Simulation summary

According to r2SCAN meta-GGA, Cd6S2Te3Se [P1] has a calculated band gap of 1.0 eV.